DFT results

Mo9O23F8 in P1 by r²SCAN+U+rVV10 => calculated smallest direct band-gap energy E_g,dir 2.18 eV
cubic CoNi₆Ge(211) surface in Fm3̄m by DFT-r2SCAN => surface energy σ 2.26 J m-2
BaLaNiPaO6 in Pc by r²SCAN+U => bulk elastic modulus 130 GPa
tetragonal K₃ZnH₅ in I4/mcm by an optimally tuned hybrid (PBE-based) => optimally tuned α_SR 47.9 %, spread of the WF selected for tuning 1.72 Å²